r²SCAN predicts that TiO2 [P21/c, #14] has a net spin moment of 0.00 Bohr magnetons per atom.

r2SCAN+U+rVV10 predicts that NaFe(CO3)(SeO3) [R3] has a net spin moment of 0.00 Bohr magnetons per atom.

r²SCAN predicts that KBaScWO6 [P42/mmc] has a net spin moment of 0.00 Bohr magnetons per atom.

r²SCAN gives Ni5Co [P4/mmm, #123] a net spin moment of 0.91 Bohr magnetons per atom.

r²SCAN predicts that K2SrTaO4F [Cmcm] has a net spin moment of 0.00 Bohr magnetons per atom.

HSE06 predicts that Zn2NH2F3 [Pmn21, #31] has a net spin moment of 0.00 Bohr magnetons per atom.

r²SCAN predicts that K2(NO2)(NO3) [P-1] has a net spin moment of 0.00 Bohr magnetons per atom.

r²SCAN predicts that CaCdZnAs2 [P3m1] has a net spin moment of 0.00 Bohr magnetons per atom.

r²SCAN gives Ta4Ca2C5 [P-3m1, #164] a net spin moment of 0.00 Bohr magnetons per atom.

r²SCAN predicts that PtK3O4 [C2/m, #12] has a net spin moment of 0.00 Bohr magnetons per atom.

r²SCAN gives Hf13C8P3S3 [P3m1] a net spin moment of 0.00 Bohr magnetons per atom.

r2SCAN+rVV10 gives CuRbTe [P4/nmm, #129] a net spin moment of 0.00 Bohr magnetons per atom.

r²SCAN gives NdPaO4 [P4/mmm] (remark: 4f moments left out) a net spin moment of 0.00 Bohr magnetons per atom.

r2SCAN+rVV10 gives AsO2 [C2/c] a net spin moment of 0.00 Bohr magnetons per atom.

PBEsol predicts that Ru4Lu3Ge13 [Pm-3n, #223] has a net spin moment of 0.00 Bohr magnetons per atom.

r²SCAN predicts that InScRb2Se4 [R-3m, #166] has a net spin moment of 0.00 Bohr magnetons per atom.